| compound | symmetry | system | method | remark | result |
|---|---|---|---|---|---|
| bare Rh(111) surface | - | surface Rh atom (bonded to 9 Rh, and to Br of the adsorbate; level with the adsorbate-free surface's top heavy atom; one of 3 alike) beside reacted HBr (split into Br (on Rh) and H (on Rh)), surface coverage 1.01 nm⁻² | r2SCAN+rVV10 | other products may be lower | shortest Rh–Rh bond 2.62 Å; longest Rh–Rh bond length 2.77 Å; distance from surface Rh to the bonded Br atom of the adsorbate 2.53 Å |
| SiH2I2 on NH-terminated TiN(111), with 1 ML NH in the next-layer N sites | - | coverage 1.08 per nm², reacted: split into SiH2 (on N) and 2 × I (unbound), 2 I-Si bonds opened | r2SCAN+rVV10 | not checked against measurements; an idealized termination; other products may be lower | reactive adsorption energy from the gas (negative if exothermic) -0.99 eV |
| a-InZnO (In:Zn = 1:3) | - | In atom (bonded to 6 O; 2.72 Å from the defect) at interstitial H (charge -1; as a hydroxyl; nearest metals Zn at 2.3 Å, Zn at 2.5 Å, Zn at 2.6 Å, In at 2.7 Å and Zn at 3.0 Å) | r²SCAN | not checked against measurements; a learned potential made the glass; it may ionize in a larger cell; metals trap two of the electrons, and in HSE06 such forms are almost never as stable as charge +1; without the cell's charged background, about 0.2 eV higher per unit of positive charge; with the core hole its sign may differ | initial-state indium 1s core-electron binding energy minus its mean value in the film without defects -0.10 eV; ΔE_B(In 1s, initial state) with respect to the same site in the defect-free cell 0.03 eV |
| TaP | I41md | free-standing 1.71 nm thick (001) film, 12 atomic layers, unlike faces with the top one Ta-terminated, 300 K, current along the more conductive in-plane <100> axis, by projection on atomic spheres | r²SCAN | magnetic here, unlike the bulk, perhaps spuriously; functionals differ widely on its moments | G_layer/G_total (ballistic, layer 1 from the top, Ta) 31.4 %; G_layer/G_total (ballistic, layer 2 from the top, P) 1.3 %; G_layer/G_total (ballistic, layer 3 from the top, Ta) 14.8 %; G_layer/G_total (ballistic, layer 4 from the top, P) 0.9 %; G_layer/G_total (ballistic, layer 5 from the top, Ta) 10.2 %; G_layer/G_total (ballistic, layer 6 from the top, P) 1.0 % |
| Cu atom at the [1-100]-axis symmetric tilt grain boundary on the (11-21) plane of hcp Ru | - | on a Ru site at a distance of 1.9 Å from the grain boundary plane, 1 solute atom per 0.84 nm² of boundary | r²SCAN | this method missed its lab check | segregation energy relative to a substitutional site in bulk Ru (negative = favorable segregation) -0.32 eV |
| gas-phase ion-pair formation e⁻ + RhCp(C4H6) → Rh(C4H6)⁺ + Cp⁻ + e⁻ | - | ligand: butadiene | ωB97M-V//ωB97X-D3(BJ) | not checked against measurements | thermochemical onset at 0 K 8.70 eV |
| the gas-phase protolysis NbCl5 + CH3OH → Nb(CH3O)Cl4 + HCl | - | - | ωB97X-D3(BJ) | - | activation entropy ΔS‡ at 298 K and 1 bar for the singlet pathway from isolated reactants -155.2 J/(mol K); ZPE contribution to ΔH‡ relative to the separated reactants on the singlet surface -8.9 kJ/mol |
| reduced-density amorphous InGaZnO4 (ρ = 5.53 g cm⁻³) | - | O atom (bonded to 1 In, 1 Ga and 1 Zn; 3.77 Å from the defect) at an O vacancy holding one H (charge -1; as H on metal; the missing O was bonded to 2 In, 1 Ga and 1 Zn; nearest metals Zn at 1.9 Å, Ga at 2.0 Å, In at 2.6 Å, In at 2.8 Å and Ga at 3.2 Å) | LAK on r2SCAN geometries | such values missed their lab check; a learned potential made the glass; metals trap two of the electrons, and in HSE06 such forms are almost never as stable as charge +1 | NQCC C_Q for ¹⁷O 5.32 MHz |